Calculated properties

molybdenum monoarsenide (I41md, #109) by PET-OMAD-S (machine-learned potential) → mean atomic volume 15.9 Å^3/atom
TiGeSi2N4O2 (P1) by PET-OMAD-S (machine-learned potential) → mean atomic volume 13.5 Å^3/atom
RuCoAl2 (P4/mmm, #123) by r²SCAN → mean atomic volume 12.3 Å^3/atom
Ag2CuSn (P3m1), at 5 GPa by SevenNet-0 (machine-learned potential) → mean atomic volume 17.8 Å^3/atom
HfTi6N7 (C2/m, #12), ε_[001] = -2.4%, uniaxial by GFN1-xTB (tight binding) → mean atomic volume 9.2 Å^3/atom
CoNi3Si8 (C2/m), +0.5% uniaxial strain along [010] by GFN1-xTB (tight binding) → mean atomic volume 14.5 Å^3/atom
HfZrCN (Pm, #6), ε_[010] = +1%, uniaxial by PET-OMat-S (machine-learned potential) → mean atomic volume 12.4 Å^3/atom
ordered AlAs0.25Sb0.75 (Cmmm, #65), under an applied pressure of 6 GPa by PET-OMat-S (machine-learned potential) → mean atomic volume 19.7 Å^3/atom
IrNiGe (P63/mmc, #194) by GGA-PBEsol → mean atomic volume 13.2 Å^3/atom
ordered Cd0.25Zn0.75Se0.5Te0.5 (Pm, #6) by r²SCAN+D4 → mean atomic volume 26.7 Å^3/atom
Ge2Al2Te5 (P-3m1), -1.2% biaxial strain in the (0001) plane by LDA → mean atomic volume 25.4 Å^3/atom
Mg2ScVO6 (Cc, #9) by PET-OMat-S (machine-learned potential) → mean atomic volume 12.1 Å^3/atom